DFT results

Within r²SCAN, BaGa2B2O7 [Cmcm, No. 63] is found to have a lattice thermal conductivity in r2SCAN at 300 K in the best direction of 4.64 W/(m K).
Within r²SCAN, AgAlTe2 [I-42d] is found to have a lattice thermal conductivity in r2SCAN at 300 K in the best direction of 1.67 W/(m K).
Within r²SCAN, lanthanum zirconate [Fd-3m, No. 227] is found to have a lattice thermal conductivity in r2SCAN at 300 K in the best direction of 2.44 W/(m K).
MgAl2GeN4 [Pmn2_1, No. 31] (temperature: 300) was studied in r²SCAN, where its lattice thermal conductivity in r2SCAN at 300 K in the best direction equals 91.90 W/(m K), its mean lattice thermal conductivity with one isotope of each element at 300 K by the Boltzmann equation in r2SCAN equals 97.16 W/(m K), its share of the heat-carrying phonons' scattering that is by four-phonon collisions at 300 K by the Boltzmann equation in r2SCAN equals 2.0 %, its free path beyond which half of the heat is carried at 300 K by the Boltzmann equation in r2SCAN equals 347.9 nm, its lattice thermal conductivity along a at 300 K by the Boltzmann equation in r2SCAN equals 90.24 W/(m K) and its lattice thermal conductivity along b at 300 K by the Boltzmann equation in r2SCAN equals 83.59 W/(m K).
Within r²SCAN, double perovskite barium indium tantalate is found to have a lattice thermal conductivity in r2SCAN at 300 K in the best direction of 6.65 W/(m K).
Within r²SCAN, Mg2Ge3O8 [C2/m, No. 12] is found to have a lattice thermal conductivity in r2SCAN at 300 K in the best direction of 24.60 W/(m K).
Hf3SnO8 [P2, No. 3] was studied in r²SCAN, where its lattice thermal conductivity in r2SCAN at 300 K in the best direction equals 13.13 W/(m K).
Within r²SCAN, Sr2CaAlO4F [Fmmm, No. 69] is found to have a lattice thermal conductivity in r2SCAN at 300 K in the best direction of 2.42 W/(m K).
Within r²SCAN, Zn3Ta2O8 [C2/c] is found to have a lattice thermal conductivity in r2SCAN at 300 K in the best direction of 6.45 W/(m K).
Sc2TiO5 [Cmc2_1, No. 36] was studied in r²SCAN, where its lattice thermal conductivity in r2SCAN at 300 K in the best direction equals 9.60 W/(m K).
Within r²SCAN, melilite-type strontium magnesium disilicate is found to have a lattice thermal conductivity in r2SCAN at 300 K in the best direction of 3.17 W/(m K).
Within r²SCAN, ZrSnO4 [P2/c, No. 13] (temperature: 300) is found to have a lattice thermal conductivity in r2SCAN at 300 K in the best direction of 14.49 W/(m K), a mean lattice thermal conductivity with one isotope of each element at 300 K by the Boltzmann equation in r2SCAN of 12.78 W/(m K), a share of the heat-carrying phonons' scattering that is by four-phonon collisions at 300 K by the Boltzmann equation in r2SCAN of 3.0 %, a free path beyond which half of the heat is carried at 300 K by the Boltzmann equation in r2SCAN of 48.1 nm, a lattice thermal conductivity along a at 300 K by the Boltzmann equation in r2SCAN of 13.81 W/(m K) and a lattice thermal conductivity along b at 300 K by the Boltzmann equation in r2SCAN of 10.33 W/(m K).
α-La2W2O9 was studied in r²SCAN, where its lattice thermal conductivity in r2SCAN at 300 K in the best direction equals 2.23 W/(m K).
orthorhombic lanthanum gallate [Pnma, No. 62] was studied in r²SCAN, where its lattice thermal conductivity in r2SCAN at 300 K in the best direction equals 5.34 W/(m K).
Zn2SiTe4 [I-4] (temperature: 300) was studied in r²SCAN, where its lattice thermal conductivity in r2SCAN at 300 K in the best direction equals 5.92 W/(m K), its mean lattice thermal conductivity with one isotope of each element at 300 K by the Boltzmann equation in r2SCAN equals 5.53 W/(m K), its share of the heat-carrying phonons' scattering that is by four-phonon collisions at 300 K by the Boltzmann equation in r2SCAN equals 8.2 %, its free path beyond which half of the heat is carried at 300 K by the Boltzmann equation in r2SCAN equals 79.1 nm, its lattice thermal conductivity along a at 300 K by the Boltzmann equation in r2SCAN equals 5.92 W/(m K) and its lattice thermal conductivity along b at 300 K by the Boltzmann equation in r2SCAN equals 5.92 W/(m K).
BaHfSi3O9 [P-6c2] was studied in r²SCAN, where its lattice thermal conductivity in r2SCAN at 300 K in the best direction equals 3.71 W/(m K).
Within r²SCAN, LaZnSbO [P4/nmm, No. 129] (temperature: 300) is found to have a lattice thermal conductivity in r2SCAN at 300 K in the best direction of 4.75 W/(m K), a mean lattice thermal conductivity with one isotope of each element at 300 K by the Boltzmann equation in r2SCAN of 3.66 W/(m K), a share of the heat-carrying phonons' scattering that is by four-phonon collisions at 300 K by the Boltzmann equation in r2SCAN of 13.3 %, a free path beyond which half of the heat is carried at 300 K by the Boltzmann equation in r2SCAN of 14.8 nm, a lattice thermal conductivity along a at 300 K by the Boltzmann equation in r2SCAN of 4.75 W/(m K) and a lattice thermal conductivity along b at 300 K by the Boltzmann equation in r2SCAN of 4.75 W/(m K).
MgZr2O5 [Cmcm, No. 63] was studied in r²SCAN, where its lattice thermal conductivity in r2SCAN at 300 K in the best direction equals 10.33 W/(m K).
Within r²SCAN, pyrochlore lanthanum stannate is found to have a lattice thermal conductivity in r2SCAN at 300 K in the best direction of 7.23 W/(m K).